At the PET-MAD-S 1.6 (machine-learned potential) level, Ti3WRu4 (Pmmm, #47) shows a compression modulus of 176 GPa.
According to PET-OMat-S (machine-learned potential), LaAgPdIn (R3m) has a compression modulus of 63 GPa.
At the HSE06 level, La2MgZnN (P4/mmm) shows a compression modulus of 69 GPa.
At the PET-OMAD-S (machine-learned potential) level, ordered Sr1.5Ca1.5Ag2Zn (C2/m, #12) shows a compression modulus of 34 GPa.
At the PET-OMat-S (machine-learned potential) level, ordered Y2Se2.5S0.5 (P-1, #2) shows a compression modulus of 44 GPa.
At the PBEsol level, Zn5CdS4Te2 (Cm, #8) shows a compression modulus of 64 GPa.
At the MACE-MPA-0 (machine-learned potential) level, CaGeSe2 (Pm, #6) shows a compression modulus of 39 GPa.
According to MACE-MPA-0 (machine-learned potential), ZrNi2Cu (P4/mmm, #123) has a compression modulus of 149 GPa.
At the PET-MAD-S 1.6 (machine-learned potential) level, Ca2RuIrGaSi (Pmm2, #25) shows a compression modulus of 28 GPa.
At the PBEsol level, Ag8B3C (Pm-3m, #221) shows a compression modulus of 141 GPa.
At the LDA level, K3H2Br (P-3m1, #164) shows a compression modulus of 17 GPa.
According to PBEsol, MgRh2Al (P4/mmm, #123) has a compression modulus of 172 GPa.
According to rev-vdW-DF2, Al2SSe2 (Imm2, #44) has a compression modulus of 35 GPa.
At the SevenNet-0 (machine-learned potential) level, HfTiCoNi (Amm2, #38) shows a compression modulus of 146 GPa.
According to HSE06, Sc3RhIn2 (P4/mmm) has a compression modulus of 86 GPa.
At the HSE06+D3(BJ) level, Sn2TiS3Se3 (P3m1, #156) shows a compression modulus of 44 GPa.
At the PBEsol level, TiNi5 (Cmmm, #65) shows a compression modulus of 220 GPa.
According to rVV10, Rh3P3I5F (P31m, #157) has a compression modulus of 40 GPa.
According to EAM (force field), CoPt2Cu3 (Cmcm, #63) has a compression modulus of 181 GPa.
According to PBEsol, YScCS (P63mc) has a compression modulus of 122 GPa.
According to HSE06, ordered Ba2Sb0.5As0.5 (Cmcm, #63) has a compression modulus of 25 GPa.
At the PET-MAD-S 1.6 (machine-learned potential) level, LaTiN2 (R-3m, #166) shows a compression modulus of 179 GPa.
According to PBEsol, Sr2CdS3 (Immm, #71) has a compression modulus of 59 GPa.
According to PET-OMat-S (machine-learned potential), Hf2WAu (P4/mmm, #123) has a compression modulus of 152 GPa.
According to PBEsol, LuSbO4 (Cmmm, #65) has a compression modulus of 178 GPa.
At the PBEsol level, ordered Y2In0.5Ga1.5Se (Pm, #6) shows a compression modulus of 76 GPa.
In the lab, Ge (diamond, Fd-3m) shows a bulk modulus of 74.9 GPa (0 K). According to PBEsol, hexagonal-diamond Ge (P63/mmc, #194) has a compression modulus of 68 GPa.
According to PET-OMAD-S (machine-learned potential), Zr4CN3 (Pmmm, #47) has a compression modulus of 232 GPa.
At the SevenNet-0 (machine-learned potential) level, ordered CuSn0.5Ge0.5As2 (I-4, #82) shows a compression modulus of 62 GPa.
At the LDA level, Ag2Sb (Fm-3m, #225) shows a compression modulus of 87 GPa.
According to PET-MAD-S 1.6 (machine-learned potential), MgAg2SiTe4 (I-4, #82) has a compression modulus of 43 GPa.
At the PBEsol level, TaCuZn2 (P4mm, #99) shows a compression modulus of 146 GPa.